CuAg3I4 (copper silver iodide) (P-43m, cubic) by r²SCAN (remark: doubtful: it includes the strain energy of another functional's geometry) => energy relative to the composition-weighted average of CuI and AgI in their F-43m forms 4.903 meV atom⁻¹
CuAgI2 (copper silver iodide) (P-4m2, tetragonal) by GGA-PBEsol (remark: doubtful: the cell and its end members may not have kept one structure) => energy relative to the composition-weighted average of CuI and AgI in their F-43m forms 8.936 meV atom⁻¹